Computed values

At the DFT (r2SCAN) level, Mg5Hf3 intermetallic (P4/mmm) shows a theoretical density of 6.14 g cm⁻³, a decomposition energy (negative if stable) of 28 meV atom⁻¹, an atomization energy per atom of 3.46 eV/atom and a DOS at EF of 0.68 per eV per atom.